Calculated properties

Compound	Symmetry	System	Functional	Mean outward shift of the defect site's first shell of neighbours [Å]	Largest shift of a host atom [Å]
Mg3HgO4	No. 65	neutral O-site vacancy (next to 2 Hg and 4 Mg), supercell size: 32 atoms	DFT (PBE)	-0.034	0.482
O1-NiO2	-	neutral O-site vacancy, biaxially strained by -0.5% in the (0001) plane, cell of 27 atoms	PBE+D3(BJ)	-0.011	0.038